First-principles data

According to DFT (PBEsol), a neutral Cr vacancy in NbWCr2 (P4/mmm) (32-atom cell) has a density of states within about 0.4 eV of the Fermi level of 0.732 states/eV per atom.

At the DFT (PBEsol) level, MgInZn2 (No. 2) (remark: doubtful: it relaxed to a cell whose proportions differ from the given one's by over 8%) shows a density of states within about 0.4 eV of the Fermi level of 0.330 states/eV per atom.

According to TPSS, AlLu2YN (No. 123) has a density of states within about 0.4 eV of the Fermi level of 0.407 states/eV per atom.

According to HSE06 hybrid DFT, a neutral Zr vacancy in Zr3RhGa5 (P31m) (27-atom cell) has a density of states within about 0.4 eV of the Fermi level of 0.257 states/eV per atom.

At the HSE06 hybrid DFT level, oxygen on the nitrogen site (site 1 of 3) in Nb6TaC2N5 (No. 187) (6.67% O-doped) shows a density of states within about 0.4 eV of the Fermi level of 0.258 states/eV per atom.

According to DFT (PBEsol), a neutral interstitial helium atom in Ga2Cu2LaMg (No. 12) (24 atoms per supercell) (remark: doubtful: it relaxed to a cell whose proportions differ from the given one's by over 8%) has a density of states within about 0.4 eV of the Fermi level of 0.498 states/eV per atom.

According to r2SCAN meta-GGA, silver on the copper site in CuPd6Pt (No. 123) (on 1 of 4 sublattice sites) has a density of states within about 0.4 eV of the Fermi level of 1.425 states/eV per atom.

At the r2SCAN meta-GGA level, Pt substituting for Mo in A15 Mo3Sn (Pm-3n) (1 in 24) shows a density of states within about 0.4 eV of the Fermi level of 0.602 states/eV per atom.

According to r2SCAN meta-GGA, ZnPd3Ca4 (No. 25) has a density of states within about 0.4 eV of the Fermi level of 0.431 states/eV per atom.

At the DFT (PBEsol) level, a neutral manganese vacancy defect in Cu3MnTe4 (No. 215) (32 atoms per supercell) shows a density of states within about 0.4 eV of the Fermi level of 0.619 states/eV per atom, a spin polarisation near the Fermi level of 13.91 %, a net spin moment of the cell of 7.508 μB and a largest spin moment on one atom of 3.099 μB.

At the N12 level, V4Mo3Co (P4/mmm) shows a density of states within about 0.4 eV of the Fermi level of 1.010 states/eV per atom, a spin polarisation near the Fermi level of 7.90 % and a largest spin moment on one atom of 0.873 μB.

According to DFT-LDA, Br substituting for S in 3R-LiTiS2 (R-3m) (12.5% Br) has a density of states within about 0.4 eV of the Fermi level of 0.569 states/eV per atom.

According to HISS, Y3Pd2Ga (P4/mmm) has a density of states within about 0.4 eV of the Fermi level of 0.433 states/eV per atom.

According to v2-sregTM, Ga8PtNiIr2Sr4 (No. 8) has a density of states within about 0.4 eV of the Fermi level of 0.487 states/eV per atom.

According to HSE06 hybrid DFT, nitrogen on the oxygen site in eta-carbide-type Ni2Ti4O (on 1 of 4 sublattice sites) has a density of states within about 0.4 eV of the Fermi level of 0.393 states/eV per atom, a spin polarisation near the Fermi level of 26.90 %, a net spin moment of the cell of 12.57 μB and a largest spin moment on one atom of 0.576 μB.

At the r2SCAN+rVV10 level, Pd9VTi2 (No. 123) shows a density of states within about 0.4 eV of the Fermi level of 0.428 states/eV per atom, a spin polarisation near the Fermi level of 43.19 % and a largest spin moment on one atom of 1.901 μB.